Within DFT (PBEsol), TiV₅W₂ [I4/mmm] is found to have a phonon-limited resistivity at 300 K of 20.3 μΩ cm. W₃Rh₅ [Amm2] was studied in DFT (PBEsol), where its phonon-limited resistivity at 300 K equals 26.6 μΩ cm. Within DFT (PBEsol), Mg₃Pd₄In₂ [P3̄m1] (on the lattice of Mg3Pd4Al2) is found to have a phonon-limited resistivity at 300 K of 8.4 μΩ cm. Within DFT (r2SCAN), TiW₆ [R3̄m] is found to have a phonon-limited resistivity at 300 K of 5.6 μΩ cm.